{"compound": "clean Cu(111)", "system": "C atom (bonded to H and 2 O) of intact adsorbed HCOOH, areal coverage of 1.14 per square nanometer", "method": "r2SCAN on r2SCAN+rVV10 geometries", "Bader charge of C (ground state) [e]": 1.62, "Bader charge of C (with the core hole, counting its charge) [e]": 0.38, "adsorbate's gain of Bader electrons with the core hole (which overstates the charge transfer)": 0.95}